Simulation summary

- clean Cu(111), Ge atom (bonded to 3 H, and to 3 Cu of the surface; one of 2 alike) of intact adsorbed Ge2H6, coverage 1.14 × 10¹⁴ cm⁻²: RPBE ΔSCF on r2SCAN+rVV10 geometries (remark: not checked against measurements; partly dissociated, with a bond stretched by over 18%; a 3p hole stands in for the 3d one; at best metastable, as a reacted form is lower) ΔBE(Ge 3d5/2) vs. Ge bonded to 3 H and Ge in Ge₂H₆(g) after adding Φ of the adsorbate-free surface -2.24 eV